According to harmonic transition-state theory on rev-vdW-DF2, splitting of RhCl(PF₃)₂* into RhCl(PF₃)* and PF₃* on the (111) face of rhodium with preadsorbed zinc at 15.9 × 10¹⁴ cm⁻² (A = 1.57 nm²) (remark: this method missed its lab check on clean surfaces' barriers; it may split as it lands; no saddle was found on the path; may be too fast, as any rise to the separated fragments isn't counted) has a log10 of the forward rate constant in s⁻¹ (200 °C) of 1.5, a log10 of the forward rate constant in s⁻¹ (300 °C) of 3.9 and a log10 of the forward rate constant in s⁻¹ (400 °C) of 5.7.

According to harmonic transition-state theory on optB88-vdW//rev-vdW-DF2, C–F bond scission in CF* to give C* and F* on Ru(0001) at a precoverage of 5.9 N/nm² (A = 1.02 nm²) (remark: the same calculation in rev-vdW-DF2 missed its lab check on clean surfaces' barriers) has a log10 of the forward rate constant in s⁻¹ (200 °C) of -3.1, a log10 of the forward rate constant in s⁻¹ (300 °C) of -0.3, a log10 of the forward rate constant in s⁻¹ (400 °C) of 1.6 and a log10 of the backward rate constant in s⁻¹ (300 °C, per site at unit coverages) of 2.9.